Calculated properties

Q: What does r2SCAN give for interstitial He in Pt (space group Fm-3m) (another low site, He next to 6 Pt, 1.97 Å from the nearest ideal Pt site) (remark: not checked against measurements; run without spin, though r2SCAN would give the crystal moments)?
A: The relative energy E_rel with respect to the site most favoured by r2SCAN (He with 2 neighbouring Pt, no zero-point correction) is 0.01 eV.